Calculated properties

At the PBEsol level, Se substituting for S in Zr2PdS4 in I41/amd (1 in 16) shows a substitutional energy of 0.51 eV.

According to SevenNet-0+D3(BJ) (machine-learned potential), I incorporated on the Se sublattice in CdI2-type HfSe₂ (1/18 substitution) has a substitutional energy of 0.07 eV.

According to HSE06, Au incorporated on the Mg sublattice in åkermanite (MgCa₂Si₂O₇) (1/4 substitution) has a substitutional energy of 7.89 eV.

According to HSE06, S incorporated on the Se sublattice (site 2 of 2) in Y₆Ge₂SbSe₃ in P1̄ (1/12 substitution) has a substitutional energy of -0.10 eV.

According to r2SCAN+rVV10, Se incorporated on the Te sublattice (site 1 of 4) in MoTiTe₄ in P3̄m1 (1/24 substitution) has a substitutional energy of -0.77 eV.

At the HSE06 level, Au substituting for Cu in delafossite CuInO2 in R-3m (1 in 7) (remark: doubtful: it includes the strain energy of another functional's geometry) shows a substitutional energy of 0.87 eV.

At the r2SCAN+SOC level, Ba incorporated on the Sr sublattice (next to 1 Au and 2 Pd) in AuPd₅Sr₈ in I4̄ (1/16 substitution) (remark: doubtful: it includes the strain energy of another functional's geometry) shows a substitutional energy of 0.02 eV.

At the MS-B86bl level, As substituting for Mn in Heusler MnCo2Si in Fm-3m (1 in 8) (remark: doubtful: it includes the strain energy of another functional's geometry) shows a substitutional energy of 1.42 eV.